crystal	case	theory	remark	result
bimolecular gas-phase addition step NH$_3$ + WO$_2$Cl$_2$ → WO(NH$_2$)(OH)Cl$_2$	-	PBE0-D3(BJ)//ωB97X-D3(BJ)	not checked against measurements	activation enthalpy ΔH‡ at 298 K for the singlet pathway from isolated reactants 59.0 kJ mol⁻¹
gas-phase reaction SbH2Cl → SbH + HCl	-	ωB97M(2)//ωB97M-V	not checked against measurements; the program warned about an electronic state; the products need a change of spin	one-step activation enthalpy at 298 K 206.0 kJ mol⁻¹
gas-phase reaction MoH(NMe2)3 → Mo(NMe2)2 + HNMe2	-	ωB97M(2)//PBE0-D3(BJ)	not checked against measurements; the saddle lies below the separated products; a ground state's spin is unsure; the products need a change of spin	one-step activation enthalpy at 298 K 165.5 kJ mol⁻¹
reaction of SiH2Cl2 with (CH3)2NNH2 to form SiH2ClNHN(CH3)2 and HCl in the gas phase	-	CCSD(T)//ωB97X-D3(BJ)	the same calculation in ωB97M-V missed its lab check on activation energies	activation enthalpy ΔH‡ at 298 K for the singlet pathway from isolated reactants 32.7 kJ mol⁻¹
vapor-phase conversion of HfCl$_4$ and SiH$_3$ into HfCl$_3$ and SiH$_3$Cl by an abstraction mechanism	-	PBE0-D3(BJ)//ωB97X-D3(BJ)	the same calculation in ωB97M-V missed its lab check on activation energies; the saddle lies below the separated products; strong spin-orbit coupling is left out	activation enthalpy at 298 K relative to the separated reactants on the doublet surface 30.4 kJ mol⁻¹
gas-phase reaction CrO2(OiPr)2 → CrO2(OH)(OiPr) + propene	-	CCSD(T)//PBE0-D3(BJ)	not checked against measurements	one-step activation enthalpy at 298 K 220.8 kJ mol⁻¹
gas-phase reaction Sn(NMe2)2 → SnH(NMe2) + MeN=CH2	-	CCSD(T)//PBE0-D3(BJ)	not checked against measurements	one-step activation enthalpy at 298 K 141.9 kJ mol⁻¹
the gas-phase reaction SiMe2(OMe)2 + HF → SiMe2F(OMe) + MeOH	-	r2SCAN-D4//PBE0-D3(BJ)	not checked against measurements; the barrier from the reactants' complex may be much higher	single-step enthalpy of the transition state relative to separated reactants at 298 K 43.9 kJ mol⁻¹
gas-phase reaction MoOCl4 + SiH3OH → MoO(OSiH3)Cl3 + HCl	second reactant: a molecular model of a lone silanol, in its smallest model; surface modeled: silica	ωB97M-V//ωB97X-D3(BJ)	not checked against measurements	activation enthalpy ΔH‡ at 298 K for the singlet pathway from isolated reactants 12.1 kJ mol⁻¹
the gas-phase reaction MoH2Cp2 → MoCp2 + H2	-	ωB97M(2)//ωB97M-V	the same calculation in ωB97M-V missed its lab check on main-group barriers; a bond opens before this saddle, over an unknown barrier; the products need a change of spin	ΔH‡(298 K), single step 170.3 kJ mol⁻¹
gas-phase reaction Ir(EtCp)(cod) → IrH(cod) + cyclo[C(CHCH3)CHCHCHCH]	cod: 1,5-cyclooctadiene	rev-vdW-DF2//PBE0-D3(BJ)	the same calculation in ωB97M-V missed its lab check on main-group barriers; the saddle lies below the separated products	ΔH‡(298 K), single step 280.8 kJ mol⁻¹
the gas-phase protolysis MoCl5 + (CH3)2NNH2 → Mo(CH3N(CH3)NH)Cl4 + HCl	-	PBE0-D3(BJ)//ωB97X-D3(BJ)	the same calculation in ωB97M-V missed its lab check on activation energies	activation enthalpy at 298 K relative to the separated reactants on the doublet surface -52.8 kJ mol⁻¹
gas-phase reaction SnEt2 → SnHEt + C2H4	-	ωB97M-V//PBE0-D3(BJ)	not checked against measurements; the saddle lies below the separated products	one-step activation enthalpy at 298 K 86.1 kJ mol⁻¹; one-step activation free energy at 298 K and 1 bar 89 kJ mol⁻¹; one-step activation free energy at 500 K and 1 bar 89 kJ mol⁻¹; one-step activation free energy at 700 K and 1 bar 89 kJ mol⁻¹
gas-phase reaction GeH3F → GeH2 + HF	-	ωB97M-V//PBE0-D3(BJ)	not checked against measurements	one-step activation enthalpy at 298 K 251.6 kJ mol⁻¹; one-step activation free energy at 298 K and 1 bar 247 kJ mol⁻¹; one-step activation free energy at 500 K and 1 bar 245 kJ mol⁻¹; one-step activation free energy at 700 K and 1 bar 242 kJ mol⁻¹
gas-phase reaction SiMe3(nBu) → SiHMe3 + C4H8	C4H8: 1-butene	r2SCAN-D4//PBE0-D3(BJ)	not checked against measurements	one-step activation enthalpy at 298 K 341.1 kJ mol⁻¹
gas-phase reaction VEt4 + NH3 → VEt3(NH2) + C2H6	-	PBE0-D3(BJ)	not checked against measurements; the barrier from the reactants' complex may be much higher	single-step enthalpy of the transition state relative to separated reactants at 298 K 64.0 kJ mol⁻¹; ΔS$_{act}$ at 298 K, 1 bar (one step, reactants at infinite separation) -167 J/(mol K)